Calculated properties

Crystal	Space group	Functional	Remark	Calculated E_gap with SO coupling [eV]
La4CoSn8	Pmm2, no. 25	r²SCAN	-	0.00
ScPt5Si	P4/mmm, no. 123	r²SCAN	-	0.00
Y2AuGe2	P4/mbm, no. 127	r²SCAN	-	0.00
CaGa2Sb2	R-3m, no. 166	HSE	-	0.00
Sr2AuGe3	Fmmm	r²SCAN	-	0.00
Pd6In2Te	P-62m, no. 189	HSE	-	0.00
Ra2SmReO6	Fm-3m	r²SCAN	4f levels left out	0.00
FrRbTe4	P4/mmm, no. 123	r2SCAN+rVV10	-	0.00
La4Te2SeS	P2/m, no. 10	HSE	-	0.00
Ni2Pt	Cm, no. 8	r²SCAN	-	0.00
BaAu5In	R-3m, no. 166	HSE	-	0.00
RaAsF	Cmcm, no. 63	HSE	-	0.00